Calculated properties

A Zn atom (bonded to 3 O; to 4 O without the defect; 2.95 Å from the defect) at an O vacancy holding two H (charge 0; as two H on metals; the missing O was bonded to 1 In and 3 Zn; nearest metals Zn at 1.9 Å, In at 2.0 Å, Zn at 2.1 Å, Zn at 2.9 Å and Zn at 3.1 Å) in low-density amorphous InGaZnO4 (4.75 g/cm³) was studied in r2SCAN (remark: such values missed their lab check; a learned potential made the glass), where its ⁶⁷Zn quadrupolar coupling constant C_Q equals 46.2 MHz and its η (EFG) equals 0.88.